{"compound": "α-cristobalite SiO2(101) with 4.9 NH2 per nm²", "system": "etch step (*O)3Si(NH2) + HCl(g) → (*O)3SiCl + NH3(g) (HCl replacing NH2), 1.63 nm² cell", "method": "HSE06-D3(BJ)//r²SCAN+rVV10 with a ωB97M-V cluster correction", "remark": "r2SCAN+rVV10 missed its lab check on barriers; a higher saddle may lie on the way; a lower path may exist; the saddle covers only a later part of the step; the surface is metastable, as it has a lower form", "saddle-point energy relative to the separated-reactant asymptote [eV]": 0.47}
{"compound": "non-crystalline SiBCN with 8 atom % H (represented by Si28B24N54C8H10)", "system": "reaction Si-N + CH3OH → Si-OCH3 + H-N of one molecule with one Si-N bond, at one 1.84 Å bond picked for a low transition state and for a low product, with the attacked Si bonded to 4 N, and the leaving N to 3 Si at angles of 108° and 129° to the bond", "method": "rev-vdW-DF2 on r²SCAN+rVV10 geometries", "remark": "barely checked against measurements; the glass is a bond-switching model; this glass's gap and easiest reactions may be those of defects; probably about 0.2 eV too low, to judge by coupled cluster on molecules", "transition state energy ETS (referenced to the free gas and pristine glass) [eV]": -0.49, "ETS − E(lowest state of the molecule beside the bond) [eV]": 0.45}
{"compound": "amorphous phase of WO3", "system": "reaction W-O + H2 → W-H + H-O of one molecule with one W-O bond, at one 2.02 Å bond picked as typical, with the attacked W bonded to 5 O, and the leaving O to 2 W at an angle of 170° to the bond", "method": "r²SCAN+rVV10", "remark": "barely checked against measurements; a learned potential made the glass; its cells are open ones, with large voids; probably about 0.2 eV too low, to judge by coupled cluster on molecules; the search is unsure in glasses with a metal; reducing the cations instead may be far more favourable; the attacked bond doesn't fully break", "transition state energy ETS (referenced to the free gas and pristine glass) [eV]": 1.79, "ETS − E(lowest state of the molecule beside the bond) [eV]": 1.91}
{"compound": "phosphosilicate glass with one P to eight Si (modelled as Si32P4O74)", "system": "reaction P=O + H2 → P(H)-OH of one molecule with one P=O bond, at one 1.45 Å bond picked as typical, with the attacked P bonded to O at 1.45, O at 1.55, O at 1.58 and O at 1.58 Å, and the double bond's O to 1 P", "method": "r²SCAN+rVV10", "remark": "barely checked against measurements; the glass is a bond-switching model; probably about 0.2 eV too low, to judge by coupled cluster on molecules", "transition state energy ETS (referenced to the free gas and pristine glass) [eV]": 2.18, "ETS − E(lowest state of the molecule beside the bond) [eV]": 2.32}
{"compound": "amorphous SiO2 with one OH group to six Si (modelled as Si36O75H6)", "system": "reaction Si-O + H2S → Si-SH + H-O of one molecule with one Si-O bond, at one 1.63 Å bond picked for a low transition state, with the attacked Si bonded to 4 O, and the leaving O to 2 Si at an angle of 136° to the bond", "method": "PBE0-D3(BJ) on r²SCAN+rVV10 geometries", "remark": "barely checked against measurements; the glass is a bond-switching model; probably about 0.2 eV too low, to judge by coupled cluster on molecules", "transition state energy ETS (referenced to the free gas and pristine glass) [eV]": 0.95, "ETS − E(lowest state of the molecule beside the bond) [eV]": 1.38}
{"compound": "amorphous phase of InGaZnO4", "system": "reaction Ga-O + CH3OH → Ga-OCH3 + H-O of one molecule with one Ga-O bond, lowest found in a search over such bonds", "method": "r²SCAN on r²SCAN+rVV10 geometries", "remark": "barely checked against measurements; a learned potential made the glass; probably about 0.2 eV too low, to judge by coupled cluster on molecules; the search is unsure in glasses with a metal; the molecule may have easier ways to react", "transition state energy ETS (referenced to the free gas and pristine glass) [eV]": 1.12}
{"compound": "amorphous phase of Si2N2O", "system": "reaction Si-O + CH3OH → Si-OCH3 + H-O of one molecule with one Si-O bond, at one 1.61 Å bond picked as typical, with the attacked Si bonded to 3 O and 1 N, and the leaving O to 2 Si at an angle of 114° to the bond", "method": "r²SCAN+rVV10", "remark": "barely checked against measurements; a learned potential made the glass; probably about 0.2 eV too low, to judge by coupled cluster on molecules; the attacked bond doesn't fully break", "transition state energy ETS (referenced to the free gas and pristine glass) [eV]": 3.57, "ETS − E(lowest state of the molecule beside the bond) [eV]": 2.09}
{"compound": "hydrogenated amorphous silicon, with 10% H (modelled as H12Si108)", "system": "reaction Si-Si + HCl → Si-Cl + H-Si of one molecule with one Si-Si bond, at one 2.29 Å bond picked for a low transition state, with the attacked Si bonded to 4 Si, and the leaving Si to 4 Si at angles of 62°, 111° and 138° to the bond", "method": "PBE0-D3(BJ) on r²SCAN+rVV10 geometries", "remark": "barely checked against measurements; a learned potential made the glass; some cells of the glass have a lower form; probably about 0.2 eV too low, to judge by coupled cluster on molecules; the attacked bond doesn't fully break", "transition state energy ETS (referenced to the free gas and pristine glass) [eV]": -0.07}